Computed values

AlSe$_4$V in P2/m, #10, nanosheet, thickness 1 layer / PBE+D3(BJ) (remark: doubtful) / electronic DOS in a window of about ±0.2 eV centered on the Fermi energy: 0.378 states/eV per atom
hexagonal close-packed Ru(0001), film thickness 10.6 Å / PBE+SOC / electronic DOS in a window of about ±0.2 eV centered on the Fermi energy: 1.139 states/eV per atom